Calculated properties

| formula | space group | functional | result |
|---|---|---|---|
| CoZn$_{2}$F$_{6}$ | R3 | r²SCAN+U | average QTAIM charge of Zn 1.52 e; average QTAIM charge of Co 1.56 e; average QTAIM charge of F -0.77 e |
| Au$_{2}$MgY$_{2}$ | P4/mbm | DFT-r2SCAN | average QTAIM charge of Y 1.70 e; average QTAIM charge of Mg 1.07 e; average QTAIM charge of Au -2.24 e |
| C16H8S3 | Pmn21 | r²SCAN+rVV10 | average QTAIM charge of C -0.08 e; average QTAIM charge of H 0.08 e; average QTAIM charge of S 0.20 e |
| InRuLa$_{2}$ | Amm2 | DFT-r2SCAN | average QTAIM charge of La 1.09 e; average QTAIM charge of Ru -1.25 e; average QTAIM charge of In -0.93 e |